EV93 predicts that a (1 1 0)-oriented surface of AlAgYCa [#216] (12.8 Å thick film) has a work function φ of 2.99 eV.

WC gives SnGa₆ [#125] (remark: doubtful: it includes the strain energy of another functional's geometry) a formation enthalpy of 0.01 eV atom⁻¹.

optB88-vdW gives the (110) surface of Rb2Te5 [C2/m] (13.5 Å film) a calculated lowest direct band-gap energy E_dir of 0.975 eV.

PET-OMAD-S (machine-learned potential) predicts that the (110) surface of Sc2PtSn [P4/mmm] (4.6 Å film) has a surface formation energy of 0.96 J/m².

HSE12s predicts that YbPdPb [P-62m] has a near-Fermi-level density of states (DOS, window half-width ≈ 0.2 eV) of 0.367 states/eV per atom.

r²SCAN gives Sn₅GeN₈ [#166] an electron effective mass of 0.12 m0.

MS1 predicts that I substituting for Br (site 1 of 4) in MoBr3 [Pmmn] (1 in 24) has a net spin magnetisation per cell of 0.000 μ_B and a max. atomic spin moment m_s of 2.127 μ_B.

r²SCAN gives Sn₄AuCo₂ [#166] a near-Fermi-level density of states (DOS, window half-width ≈ 0.4 eV) of 0.547 states/eV per atom.

HSE06 gives the Sn_In defect (site 1 of 2) in Al₄In₂P₅As [#156] (25% Sn substitution) (remark: doubtful: the moment doesn't fit the electron count, so bands are partly filled on this k-mesh) a calculated largest gap near E_F of 0.669 eV, a calculated electronic gap between occupied and empty levels of 0.000 eV, a net spin magnetisation per cell of 0.556 μ_B and a max. atomic spin moment m_s of 0.104 μ_B.

r²SCAN+rVV10 predicts that the Ge_Ta defect in 2H-TaSe₂ (on 1 of 8 sublattice sites) (remark: doubtful: the cells may differ in a second way, such as a distortion that only some of them made, so their differences needn't come from the stated change) has a near-Fermi-level density of states (DOS, window half-width ≈ 0.4 eV) of 0.564 states/eV per atom.

rVV10 gives As2O3 [P21] a formation enthalpy of -1.28 eV atom⁻¹. Experiment gives As2O3 (claudetite (monoclinic), P21/c) a formation enthalpy of -654.8 kJ/mol.

r²SCAN predicts that the Sn_Ta defect in monoclinic TaLaO₄ (12.5% Sn substitution) has a calculated largest gap near E_F of 3.575 eV and a calculated electronic gap between occupied and empty levels of 0.449 eV.

PBEsol predicts that NiAgCu2 [I4/mmm] has a c13 of 150.8 GPa, a c33 of 199.8 GPa, a c44 of 83.33 GPa, a VRH Poisson's ratio of 0.356, a polycrystalline longitudinal sound velocity of 4.906 km/s and a transverse elastic wave velocity in the polycrystal of 2.319 km/s.

PET-OMat-S (machine-learned potential) gives the Sn_As defect in NaRb₂As [#194] (on 1 of 8 sublattice sites) a substitutional energy of 1.27 eV.

PBEsol predicts that a neutral Co vacancy in RuCoNiAl [I-4m2] (32-atom cell) has a near-Fermi-level density of states (DOS, window half-width ≈ 0.4 eV) of 1.150 states/eV per atom, a spin polarization near E_F of -20.61 %, a net spin magnetisation per cell of 16.88 μ_B and a max. atomic spin moment m_s of 1.407 μ_B.

PBEsol predicts that a (1 1 0)-oriented surface of In₅ZnMg₄ [#123] (4.5 Å thick film) has a surface formation energy of 0.68 J/m².

r²SCAN+D3(BJ)-ATM predicts that the Zr_Sc defect in Cu₂ScO₄ [#15] (on 1 of 4 sublattice sites) has a spin polarization near E_F of 94.08 %, a net spin magnetisation per cell of 5 μ_B and a max. atomic spin moment m_s of 0.454 μ_B.

r²SCAN gives Ag₃SbO₄ [#218] a near-Fermi-level density of states (DOS, window half-width ≈ 0.4 eV) of 0.387 states/eV per atom.

LDA predicts that a (1 1 0)-oriented surface of CuIrTi₄ [#123] (8.5 Å thick film) (remark: doubtful: it includes the strain energy of another functional's geometry) has a surface formation energy of 2.50 J/m².

LDA gives the La_Sc defect (next to 8 Mg and 6 Sc) in Sc₄Mg₅Ca [#123] (on 1 of 16 sublattice sites) (remark: doubtful: it includes the strain energy of another functional's geometry) a substitutional energy of 0.16 eV.

r²SCAN+rVV10 predicts that Pd₄ZrHf₂As₄ [#121] has a formation enthalpy of -0.76 eV atom⁻¹.

HSE06 predicts that Te substituting for As (site 1 of 2) in La5As4Sb [Immm] (1 in 12) has a near-Fermi-level density of states (DOS, window half-width ≈ 0.4 eV) of 0.120 states/eV per atom.

r²SCAN0 gives ZrBi₂AgLiO₄Se₂ [#119] a calculated bandgap of 2.57 eV.

MS-B86bl gives a (1 0 0)-oriented surface of NiRhCaSi₂ [#119] (4.0 Å thick film) a work function φ of 3.89 eV.

HSE12s gives Au2Al [Fmmm] a near-Fermi-level density of states (DOS, window half-width ≈ 0.4 eV) of 0.203 states/eV per atom.

HSE06 predicts that the (100) surface of HfTi2SiO8 [Cmm2] (9.6 Å film) has a calculated lowest direct band-gap energy E_dir of 2.806 eV.

PBEsol gives the Alᵢ⁰ defect in Al₃Ag₂Ni [#187] (24-atom supercell, referenced to the pure elements) a ΔE_f of 1.50 eV.

PBEsol gives the (111) surface of Y2FeGa6 [Fm-3m] (14.8 Å film) a near-Fermi-level density of states (DOS, window half-width ≈ 0.2 eV) of 0.483 states/eV per atom, a spin polarization near E_F of -22.40 % and a max. atomic spin moment m_s of 1.909 μ_B.

HISS gives the Bi_Cu defect in orthorhombic CuGeO₃ (on 1 of 6 sublattice sites) (remark: not the ground state) a calculated electronic gap between occupied and empty levels of 0.831 eV, a net spin magnetisation per cell of 4 μ_B and a max. atomic spin moment m_s of 0.798 μ_B.

HSE06 predicts that the (001) surface of CaFeGe2O6 [C2/c] (7.8 Å film) has a net magnetization of 0.40 μ_B/atom.

HSE06 gives the V_As⁰ defect (site 3 of 5) in Al₅GaPAs₅ [#25] (supercell of 24 atoms) a calculated largest gap near E_F of 0.920 eV and a calculated electronic gap between occupied and empty levels of 0.000 eV.

r²SCAN gives Ni substituting for Co (next to 12 Co) in Co7Pt [Fm-3m] (1 in 28) a near-Fermi-level density of states (DOS, window half-width ≈ 0.4 eV) of 0.839 states/eV per atom, a spin polarization near E_F of -70.82 %, a net spin magnetisation per cell of 53.56 μ_B and a max. atomic spin moment m_s of 2.008 μ_B.